DFT (r2SCAN) run on Na5LuMo4O16 (I4_1/a, no. 88) finished: energy of formation = -2.41 eV/atom